formula	space group	system	method	remark	result
Rb3NaRu2O8	P-3m1	neutral Rb vacancy (6-fold site), 42-atom cell	r2SCAN+D3(BJ)-ATM	-	calculated largest gap near E$_{F}$ 0.973 eV; calculated E$_{LUMO}$ − E$_{HOMO}$ 0.000 eV
CaScCuSe3	P21/m	(010) surface, 7.7 Å film	PBEsol	-	E$_{surf}$ 0.77 J/m²
YZr$_{3}$Al$_{8}$	#160	Na substituting for Zr (Na$_\text{Zr}$) (next to 12 Al and 4 Zr), 1-in-12 replacement	r2SCAN	-	electronic density of states near the Fermi level (within about 0.4 eV) 0.384 states/eV per atom
BaCaZn (110) surface	#12	film 8.5 angstroms in thickness	HSE06	-	E$_{vac}$ − E$_{F}$ 2.28 eV
Pt$_{2}$Ga$_{2}$Al	#164	-	PBEsol	-	lowest ω$_{opt}$(Γ) (< 0 if imaginary) 93.03 cm^-1
LiGaPb$_{2}$O$_{6}$	#162	vanadium substituting for Pb, 1-in-6 replacement	r2SCAN	-	calculated largest gap near E$_{F}$ 0.349 eV; calculated E$_{LUMO}$ − E$_{HOMO}$ 0.000 eV
SrPdAuSi$_{2}$	#119	-	PBEsol	-	bulk elastic modulus 104 GPa
Zr5Al2Sn	Fmmm	Sc substituting for Zr (14-fold site), 1 in 20	r2SCAN+SOC	doubtful: it includes the strain energy of another functional's geometry	substitution energy E$_{sub}$ 0.07 eV
rutile GeO2	P42/mnm	F substituting for O, 25% F	r2SCAN	-	unit-cell parameter a 4.718 Å; unit-cell parameter c 2.936 Å; volume change per atom 16.01 %
CaCo$_{6}$As$_{4}$	#187	Ni substituting for Co (Ni$_\text{Co}$) (11-fold site), 1-in-18 replacement	PBEsol	-	substitution energy E$_{sub}$ -0.04 eV
CaCuO$_{2}$	#123	F substituting for O (F$_\text{O}$), 1-in-16 replacement	optPBE-vdW	-	electronic density of states near the Fermi level (within about 0.4 eV) 0.165 states/eV per atom
HfWTi$_{2}$O$_{8}$ (010) surface	#65	film 10.0 angstroms in thickness	HSE06	-	calculated bandgap energy 0.00 eV
tetragonal Co₂HoSi₂	#139	-	PET-OMat-S (machine-learned potential)	-	average volume per atom 14.5 Å^3/atom
SrCuZn	#189	-	PET-OMat-S (machine-learned potential)	-	average volume per atom 22.7 Å^3/atom
γ-Nb4N3	I4/mmm	Re substituting for Nb (5-fold site), 1 in 20	r2SCAN	-	substitution energy E$_{sub}$ 2.88 eV
ScBiTe3	R3m	-	PET-OMAD-S+D3(BJ) (machine-learned potential)	-	heat of formation -0.70 eV atom⁻¹